compound, space group, system, method, result
CdGaAsS, "R3m, No. 160", biaxially strained by -1% in the (0001) plane, DFT-r2SCAN, lattice parameter a 4.010 Å; length of lattice vector c 20.34 Å; calculated density 5.084 g/cm3; mean nearest-neighbour distance 2.411 Å; shortest As nearest-neighbour distance 2.444 Å; d_max from As to its first coordination shell 2.605 Å
V5WC3, "P3m1, No. 156", -, DFT (LDA), atomic volume 10.7 Å³/atom